Calculated properties

ZrMoN2(012) surface [Pnma] was studied in r2SCAN, where its work function equals 3.83 eV.

Within r2SCAN, FeCoSi(001) surface [Pnma] is found to have a work function of 4.82 eV.

Ti4WIr3(116) surface [I4/mmm] was studied in r2SCAN, where its work function equals 4.25 eV.

Mn3Sn2(201) surface [Pnma] was studied in r2SCAN, where its work function equals 4.29 eV.